Task: estimate the mBEEF result for the (010) surface of Ge3Si (space group Pmm2) (6.5 Å film, hydrogen-capped).
Answer: ionization energy 5.03 eV

Task: estimate the PBEsol+DMFT result for a neutral Mn vacancy in Cu2MnSbS4 (space group I-42m) (32-atom cell).
Answer: largest lasting moment of a d shell in the paramagnet 4.457 μB and largest instantaneous moment of a d shell 4.506 μB

Q: What does PET-OMat-S (machine-learned potential) give for Y replacing Nb in palmierite-type Nb2Ba3O8 (1 in 4)?
A: The substitution energy is 4.56 eV.

Q: What does r²SCAN give for a neutral Mg monovacancy in BiMg2O4 (space group I4_1/amd, #141) (28-atom cell)?
A: The density of states within about 0.4 eV of the Fermi level is 0.170 states/eV per atom.

Task: estimate the r²SCAN result for Ni replacing Ru in RuMn4Nb5 (space group P4/mmm, #123) (1 in 4).
Answer: density of states within about 0.4 eV of the Fermi level 0.508 states/eV per atom, spin polarisation near the Fermi level -2.17 %, net spin moment of the cell 0.931 μB and largest spin moment on one atom 0.429 μB

Task: estimate the HSE06 result for a (010)-oriented Ga2Nb3Ti surface (space group Cmmm, #65) (13.0 Å film).
Answer: density of states within about 0.2 eV of the Fermi level 0.717 states/eV per atom

Q: What does r²SCAN-L give for N replacing S in lautite (CuAsS) (1 in 8)?
A: The density of states within about 0.4 eV of the Fermi level is 0.195 states/eV per atom.

Task: estimate the HSE06 result for Ga2AuRh2MnTi2 (space group P-4m2, #115).
Answer: calculated band gap 0.00 eV

Q: What does MACE-MPA-0 (machine-learned potential) give for Cd replacing Zn (site 2 of 3) in zinc silicate-V (space group Imma, #74) (1 in 8)?
A: The substitution energy is 0.95 eV.

Task: estimate the PBEsol result for a neutral S monovacancy (5-fold site) in ZrSc6S8 (space group Fm-3m, #225) (30-atom cell, from the pure elements).
Answer: formation energy 3.96 eV

Task: estimate the r²SCAN result for a neutral Te-on-Se antisite defect in CdPb2Se2Te (space group Immm, #71) (30-atom cell, from the pure elements).
Answer: formation energy 0.42 eV

Task: estimate the optB88-vdW result for a neutral La monovacancy in YLaS2 (space group R-3m, #166) (28-atom cell).
Answer: density of states within about 0.4 eV of the Fermi level 0.456 states/eV per atom